[DFT-r2SCAN] MgPd2Zn3 in C2/c: formation energy = -0.46 eV per atom
[DFT-r2SCAN] tetragonal V2Ni9Cu in P4/mmm: formation energy = -0.14 eV per atom
[DFT-r2SCAN] tetragonal RhPd3Cu2 in P4/mmm: formation energy = -0.04 eV per atom
[DFT-r2SCAN] rhombohedral Ca4ScTa3N8 in R-3m: formation energy = -1.56 eV per atom
[r2SCAN+U+rVV10] monoclinic VIBr in P21/m: formation energy = -0.98 eV per atom
[r2SCAN+rVV10] monoclinic Cs2Hg2PdCl8 in C2/m: formation energy = -1.34 eV per atom
[DFT-r2SCAN] monoclinic Ta10Nb in C2/m: formation energy = 0.00 eV per atom
[DFT-r2SCAN] Sr2MnPt3As4 in P-4m2: formation energy = -0.87 eV per atom
[r2SCAN+rVV10] NpCl6 in R-3: formation energy = -1.64 eV per atom
[DFT-r2SCAN] orthorhombic La4O3N in Cmmm: formation energy = -2.72 eV per atom
[DFT-r2SCAN] monoclinic YMgAg4 in C2/m: formation energy = -0.19 eV per atom
[DFT-r2SCAN] MgRhPtAl in F-43m: formation energy = -0.97 eV per atom
[DFT-r2SCAN] orthorhombic CaPd6Bi6 in Immm: formation energy = -0.30 eV per atom
[r2SCAN+rVV10] trigonal KTbSnCl6 in P-31c: formation energy = -2.11 eV per atom
[DFT-r2SCAN] orthorhombic Y4Au3Ge in Pmm2: formation energy = -0.95 eV per atom
[DFT-r2SCAN] orthorhombic Ir3Zn5 in Cmmm: formation energy = -0.23 eV per atom
[r2SCAN+U] monoclinic Mn2WO5 in C2/c: formation energy = -2.13 eV per atom
[r2SCAN+rVV10] monoclinic RaRuCl6 in C2/c: formation energy = -1.63 eV per atom
[DFT-r2SCAN] hexagonal IrZn2Ge in P63/mmc: formation energy = -0.28 eV per atom
[DFT-r2SCAN] orthorhombic Ca2Au2In in Immm: formation energy = -0.77 eV per atom
[DFT-r2SCAN] tetragonal SrNiPdGe2 in I-4m2: formation energy = -0.59 eV per atom
[DFT-r2SCAN] orthorhombic Cu4Au3Zn in Immm: formation energy = -0.09 eV per atom
[DFT-r2SCAN] trigonal Mg3PtCu2 in P-3m1: formation energy = -0.37 eV per atom
[DFT-r2SCAN] tetragonal La3SnO2 in I4/mmm: formation energy = -2.40 eV per atom